DFT results

| formula | space group | functional | remark | formation enthalpy [eV/atom] | experimental value |
|---|---|---|---|---|---|
| Ba<sub>3</sub>FeGe<sub>5</sub>O<sub>14</sub> | P1, no. 1 | PBE+U | - | -2.48 | - |
| TaNbMo | P3m1, no. 156 | MACE-MPA-0 (machine-learned potential) | - | -0.08 | - |
| TiCo<sub>6</sub>Si<sub>2</sub>Ge<sub>4</sub> | P-6m2, no. 187 | optB88-vdW | - | -0.33 | - |
| gamma-ZrH | P4<sub>2</sub>/mmc, no. 131 | PBE | - | -0.44 | - |
| moschelite (HgI) | I4/mmm, no. 139 | rev-vdW-DF2 | - | -0.45 | formation enthalpy -121 kJ/mol for Hg2I2, or -0.314 eV/atom (298 K) |
| In2AsN | Cm | PBE | doubtful: it includes the strain energy of another functional's geometry | 0.04 | - |
| Ga2AlN3 | Cm | PBEsol | - | -0.91 | - |
| CsLiPb<sub>2</sub>Cl<sub>6</sub> | P4/mmm, no. 123 | LAK | doubtful: it includes the strain energy of another functional's geometry | -1.61 | - |
| MoTaS4 | P-6m2 | PBE | doubtful: it includes the strain energy of another functional's geometry | -1.00 | - |
| Ba<sub>2</sub>SrHf<sub>3</sub>O<sub>9</sub> | P4/mmm, no. 123 | r2SCAN | doubtful: it includes the strain energy of another functional's geometry | -3.72 | - |
| GeZrCSn | P3m1 | r2SCAN | doubtful: it includes the strain energy of another functional's geometry | 0.38 | - |
| PbBiGaTe<sub>4</sub> | I-4m2, no. 119 | AM05 | doubtful: it includes the strain energy of another functional's geometry | -0.07 | - |